Calculated properties

1. Co2PtTiSi2 [P-4m2]: DFT (LDA) DOS within ~0.2 eV of EF 1.077 states/eV per atom
2. barium cobalt gold nitride (Ba2CoAuN) [P4/mmm], +1% biaxial strain in the (001) plane: vdW-DF-cx DOS within ~0.2 eV of EF 0.488 states/eV per atom
3. barium ruthenium mercury oxide (Ba2RuHgO6) [Fm-3m]: vdW-DF2 DOS within ~0.2 eV of EF 0.555 states/eV per atom, spin polarization near EF 99.61 %, highest spin moment of any atom 1.207 Bohr magnetons
4. Ba-Co-Ni compound BaCo3Ni2 [P6/mmm], on the lattice of BaRh3Ni2: DFT (r2SCAN) DOS within ~0.2 eV of EF 0.937 states/eV per atom, spin polarization near EF -73.69 %, highest spin moment of any atom 1.993 Bohr magnetons